Pt2CuIn [P4/mmm] was studied in r2SCAN meta-GGA, where its interband ε2 (3 eV) equals 12 and its interband ε2 (5 eV) equals 6.1.

Zr2AuZn2 [P4/mbm] was studied in r2SCAN meta-GGA, where its formation energy equals -0.44 eV/atom.

Within r2SCAN+rVV10, C7H4IN [P21/c] is found to have a volume of 13.1 Å³/atom.

CsAuThSe3 [Cmcm] was studied in r2SCAN+rVV10, where its calculated band gap equals 2.07 eV.

Within r2SCAN+rVV10, ScSbSe3 [R3m] is found to have a bulk modulus of 38 GPa.

La2PdScO6 [C2/m] was studied in r2SCAN meta-GGA, where its mean electron effective mass equals 2.80 m_e.

Na2CeMnCl8 [P2/m] was studied in r2SCAN+U+rVV10, where its hole mass (along [101]) equals 1.3 m_e and its hole mass (along b) equals 4.1 m_e.

YSnGe [Cmcm] was studied in r2SCAN meta-GGA, where its volume equals 23.9 Å³/atom.

LiMnNpO6 [P42nm] was studied in r2SCAN shifted to the HSE06 gap, where its refractive index at 589 nm (across c) equals 2.77 and its refractive index at 589 nm (along c) equals 2.84.

ordered Ti2Ge0.5Si0.5N [P-6m2] was studied in r2SCAN meta-GGA, where its formation energy equals -1.30 eV/atom.

Within r2SCAN meta-GGA, MgPt2 [Cmcm] is found to have a volume of 15.4 Å³/atom.

Na3Tl3VBr8 [R-3m] was studied in r2SCAN+U+rVV10, where its mean electron effective mass equals 0.60 m_e.

Within r2SCAN meta-GGA, Ca5Ge2As6 [Pbam] is found to have a states at the Fermi level per eV per atom of its element (Ca 3d) of 0.010, a states at the Fermi level per eV per atom of its element (Ge 4s) of 0.004, a states at the Fermi level per eV per atom of its element (Ge 4p) of 0.003, a states at the Fermi level per eV per atom of its element (As 4s) of 0.001 and a states at the Fermi level per eV per atom of its element (As 4p) of 0.058.

Within r2SCAN meta-GGA, Ta7In [Cmmm] is found to have a permittivity at 633 nm (ε1) of -2.3 and a permittivity at 633 nm (ε2) of 23.

La3SbSe2 [Immm] was studied in r2SCAN+rVV10, where its bulk modulus equals 68 GPa.

Within r2SCAN+rVV10, C18H20N8O2Pt [P-1] is found to have a distance to the next valence band of 0.36 eV.